Simulation summary

crystal, symmetry, method, result
Ba8P5At, "I-4, tetragonal", r2SCAN+rVV10, principal EFG component V_zz at the At site 8.01 ×10²¹ V/m²; astatine electric field gradient (EFG) asymmetry parameter 0.00
C5H6ClNO5, "P-1, triclinic", r2SCAN+rVV10, principal EFG component V_zz at the N site 1.58 ×10²¹ V/m²; nitrogen electric field gradient (EFG) asymmetry parameter 0.69; absolute value of eQV_zz/h at the nitrogen nucleus 0.780 MHz; highest N NQR frequency 0.720 MHz; principal EFG component V_zz at the Cl site 0.76 ×10²¹ V/m²; chlorine electric field gradient (EFG) asymmetry parameter 0.49
CaBi2Cu2O4Se2, "I4/mmm, tetragonal", r2SCAN+rVV10, principal EFG component V_zz at the Ca site -1.80 ×10²¹ V/m²; calcium electric field gradient (EFG) asymmetry parameter 0.00; absolute value of eQV_zz/h at the calcium nucleus 1.77 MHz; highest Ca NQR frequency 0.380 MHz; principal EFG component V_zz at the Bi site -25.4 ×10²¹ V/m²; bismuth electric field gradient (EFG) asymmetry parameter 0.00
Ca5YIn6, Immm, r²SCAN, principal EFG component V_zz at the Y site 1.10 ×10²¹ V/m²; yttrium electric field gradient (EFG) asymmetry parameter 0.76
Hf2TeS6, C2/m, r2SCAN+rVV10, principal EFG component V_zz at the Hf site -1.76 ×10²¹ V/m²; hafnium electric field gradient (EFG) asymmetry parameter 0.72; absolute value of eQV_zz/h at the hafnium nucleus 143 MHz; highest Hf NQR frequency 29.0 MHz; principal EFG component V_zz at the Te site 7.26 ×10²¹ V/m²; tellurium electric field gradient (EFG) asymmetry parameter 0.26
CuAu2F8, "P2_1/c, monoclinic", r2SCAN+U, principal EFG component V_zz at the Cu site -26.1 ×10²¹ V/m²; copper electric field gradient (EFG) asymmetry parameter 0.21; absolute value of eQV_zz/h at the copper nucleus 139 MHz; highest Cu NQR frequency 69.9 MHz
KFePt3O8, "Cm, monoclinic", r²SCAN, principal EFG component V_zz at the K site 3.02 ×10²¹ V/m²; potassium electric field gradient (EFG) asymmetry parameter 0.46; absolute value of eQV_zz/h at the potassium nucleus 4.40 MHz; highest K NQR frequency 2.28 MHz; principal EFG component V_zz at the Fe site -2.48 ×10²¹ V/m²; iron electric field gradient (EFG) asymmetry parameter 0.24
RhInGe, "P-62m, hexagonal", r²SCAN, principal EFG component V_zz at the In site -2.52 ×10²¹ V/m²; indium electric field gradient (EFG) asymmetry parameter 0.33; absolute value of eQV_zz/h at the indium nucleus 47.1 MHz; highest In NQR frequency 7.78 MHz; principal EFG component V_zz at the Ge site 2.55 ×10²¹ V/m²; germanium electric field gradient (EFG) asymmetry parameter 0.42
Ba8Hf3Sb4O24, "I4/mmm, tetragonal", r²SCAN, principal EFG component V_zz at the Ba site -3.54 ×10²¹ V/m²; barium electric field gradient (EFG) asymmetry parameter 0.30; absolute value of eQV_zz/h at the barium nucleus 20.2 MHz; highest Ba NQR frequency 10.3 MHz
NaCuSc2Se4, "Cmcm, orthorhombic", r²SCAN, principal EFG component V_zz at the Na site 0.32 ×10²¹ V/m²; sodium electric field gradient (EFG) asymmetry parameter 0.91; absolute value of eQV_zz/h at the sodium nucleus 0.814 MHz; highest Na NQR frequency 0.460 MHz; principal EFG component V_zz at the Cu site 2.75 ×10²¹ V/m²; copper electric field gradient (EFG) asymmetry parameter 0.61
Sr3Ag2Ga7, "R-3m, rhombohedral", r²SCAN, principal EFG component V_zz at the Ag site -4.20 ×10²¹ V/m²; silver electric field gradient (EFG) asymmetry parameter 0.00
CaMgIn2, "Pnma, orthorhombic", r²SCAN, principal EFG component V_zz at the Ca site 0.77 ×10²¹ V/m²; calcium electric field gradient (EFG) asymmetry parameter 0.64; absolute value of eQV_zz/h at the calcium nucleus 0.758 MHz; highest Ca NQR frequency 0.155 MHz; principal EFG component V_zz at the Mg site 0.53 ×10²¹ V/m²; magnesium electric field gradient (EFG) asymmetry parameter 0.13
Ca2Pd2Zn, "C2/c, monoclinic", r²SCAN, principal EFG component V_zz at the Ca site 2.65 ×10²¹ V/m²; calcium electric field gradient (EFG) asymmetry parameter 0.60; absolute value of eQV_zz/h at the calcium nucleus 2.61 MHz; highest Ca NQR frequency 0.539 MHz; principal EFG component V_zz at the Pd site -12.7 ×10²¹ V/m²; palladium electric field gradient (EFG) asymmetry parameter 0.68
C16H16ClNO2S2, Pc, r2SCAN+rVV10, principal EFG component V_zz at the N site -7.65 ×10²¹ V/m²; nitrogen electric field gradient (EFG) asymmetry parameter 0.17; absolute value of eQV_zz/h at the nitrogen nucleus 3.78 MHz; highest N NQR frequency 3.00 MHz; principal EFG component V_zz at the Cl site 35.2 ×10²¹ V/m²; chlorine electric field gradient (EFG) asymmetry parameter 0.14
C14H26N2O12Zn, "P-1, triclinic", r2SCAN+rVV10, principal EFG component V_zz at the N site -7.26 ×10²¹ V/m²; nitrogen electric field gradient (EFG) asymmetry parameter 0.21; absolute value of eQV_zz/h at the nitrogen nucleus 3.59 MHz; highest N NQR frequency 2.88 MHz; principal EFG component V_zz at the Zn site 3.97 ×10²¹ V/m²; zinc electric field gradient (EFG) asymmetry parameter 0.64
MnPtCu2, "P4/mmm, tetragonal", r²SCAN, principal EFG component V_zz at the Mn site 3.48 ×10²¹ V/m²; manganese electric field gradient (EFG) asymmetry parameter 0.00; absolute value of eQV_zz/h at the manganese nucleus 27.7 MHz; highest Mn NQR frequency 8.32 MHz; principal EFG component V_zz at the Cu site 3.23 ×10²¹ V/m²; copper electric field gradient (EFG) asymmetry parameter 0.21
Fr2HgF4, "I4/mmm, tetragonal", r²SCAN, principal EFG component V_zz at the Fr site -4.84 ×10²¹ V/m²; francium electric field gradient (EFG) asymmetry parameter 0.00
Bi2NiO6, "Pnnm, orthorhombic", r2SCAN+U, principal EFG component V_zz at the Bi site 15.1 ×10²¹ V/m²; bismuth electric field gradient (EFG) asymmetry parameter 0.29; absolute value of eQV_zz/h at the bismuth nucleus 154 MHz; highest Bi NQR frequency 25.4 MHz; principal EFG component V_zz at the Ni site -2.04 ×10²¹ V/m²; nickel electric field gradient (EFG) asymmetry parameter 0.51
LaPd2P2, I4/mmm, r²SCAN, principal EFG component V_zz at the La site -1.83 ×10²¹ V/m²; lanthanum electric field gradient (EFG) asymmetry parameter 0.00; absolute value of eQV_zz/h at the lanthanum nucleus 9.11 MHz; highest La NQR frequency 1.95 MHz; principal EFG component V_zz at the P site 6.70 ×10²¹ V/m²; phosphorus electric field gradient (EFG) asymmetry parameter 0.00
Ba3ZnGe2O8, "P-3m1, trigonal", r²SCAN, principal EFG component V_zz at the Zn site -1.10 ×10²¹ V/m²; zinc electric field gradient (EFG) asymmetry parameter 0.00; absolute value of eQV_zz/h at the zinc nucleus 3.24 MHz; highest Zn NQR frequency 0.971 MHz; principal EFG component V_zz at the Ge site -7.17 ×10²¹ V/m²; germanium electric field gradient (EFG) asymmetry parameter 0.00
Zn2GeSiP4, "I-4, tetragonal", r²SCAN, principal EFG component V_zz at the P site -6.38 ×10²¹ V/m²; phosphorus electric field gradient (EFG) asymmetry parameter 0.93
Y3Cu4Zn4, "Immm, orthorhombic", r²SCAN, principal EFG component V_zz at the Zn site -3.62 ×10²¹ V/m²; zinc electric field gradient (EFG) asymmetry parameter 0.31; absolute value of eQV_zz/h at the zinc nucleus 10.7 MHz; highest Zn NQR frequency 3.14 MHz
C12H10N2S2Sn, "P-1, triclinic", r2SCAN+rVV10, principal EFG component V_zz at the Sn site -28.3 ×10²¹ V/m²; tin electric field gradient (EFG) asymmetry parameter 0.74
Rh2TaAl, I4/mmm, r²SCAN, principal EFG component V_zz at the Rh site -4.11 ×10²¹ V/m²; rhodium electric field gradient (EFG) asymmetry parameter 0.00; principal EFG component V_zz at the Ta site -1.72 ×10²¹ V/m²; tantalum electric field gradient (EFG) asymmetry parameter 0.00; absolute value of eQV_zz/h at the tantalum nucleus 132 MHz; highest Ta NQR frequency 28.2 MHz
Rb2Pa2PuSe6, "C2/m, monoclinic", r2SCAN+rVV10, principal EFG component V_zz at the Rb site -4.02 ×10²¹ V/m²; rubidium electric field gradient (EFG) asymmetry parameter 0.12; absolute value of eQV_zz/h at the rubidium nucleus 13.0 MHz; highest Rb NQR frequency 6.51 MHz
Hf4InC2Te, "P-6m2, hexagonal", r²SCAN, principal EFG component V_zz at the Te site 16.6 ×10²¹ V/m²; tellurium electric field gradient (EFG) asymmetry parameter 0.00
Np3Rh4P4, "Immm, orthorhombic", r²SCAN, principal EFG component V_zz at the Rh site -4.07 ×10²¹ V/m²; rhodium electric field gradient (EFG) asymmetry parameter 0.45
Na3Mn2Te4, C2/c, r2SCAN+rVV10, principal EFG component V_zz at the Mn site 4.11 ×10²¹ V/m²; manganese electric field gradient (EFG) asymmetry parameter 0.14; absolute value of eQV_zz/h at the manganese nucleus 32.8 MHz; highest Mn NQR frequency 9.80 MHz
Pd3Pt2Ag, "P4/mmm, tetragonal", r²SCAN, principal EFG component V_zz at the Ag site -1.37 ×10²¹ V/m²; silver electric field gradient (EFG) asymmetry parameter 0.00
Na2Tm2B2TeO10, P21/c, r²SCAN, principal EFG component V_zz at the Na site -1.03 ×10²¹ V/m²; sodium electric field gradient (EFG) asymmetry parameter 0.27; absolute value of eQV_zz/h at the sodium nucleus 2.59 MHz; highest Na NQR frequency 1.31 MHz; principal EFG component V_zz at the B site 2.69 ×10²¹ V/m²; boron electric field gradient (EFG) asymmetry parameter 0.42
TaNb3Ru6, "P2_1/m, monoclinic", r²SCAN, principal EFG component V_zz at the Ta site -5.83 ×10²¹ V/m²; tantalum electric field gradient (EFG) asymmetry parameter 0.48; absolute value of eQV_zz/h at the tantalum nucleus 447 MHz; highest Ta NQR frequency 93.5 MHz
C16H17NO4, "P2_1, monoclinic", r2SCAN+rVV10, principal EFG component V_zz at the N site 2.59 ×10²¹ V/m²; nitrogen electric field gradient (EFG) asymmetry parameter 0.33; absolute value of eQV_zz/h at the nitrogen nucleus 1.28 MHz; highest N NQR frequency 1.07 MHz